- WSi2 in #139, W_Si-V_Si pair: DFT-r2SCAN (remark: this method missed its lab check on diffusion in compounds; uses lower magnetic states in which it wasn't relaxed; may not be converged with the cell's size) activation energy for diffusion in the basal plane (formation + migration), stoichiometric crystal at 300 °C 6.65 eV